Calculated properties

compound; symmetry; case; theory; density of states within about 0.2 eV of the Fermi level [states/eV per atom]
AlB3As4; R3m; in the unit cell of AlB3P4; DFT (LDA); 0.099